Simulation summary

TlPb2LaSnSe5 (No. 160), gap: G0W0, wavelength: 365, period: 100, width: 30, height: 150 / Meep, on r²SCAN with the gap of G₀W₀@r²SCAN / ER of the wire-grid polarizer (WGP) at 365 nm: 54.4 dB / wire-grid polarizer transmittance at 365 nm: 56 %
BaPr2Se3 (P-3m1) / r²SCAN+rVV10 / cell volume per atom: 29.6 Å³/atom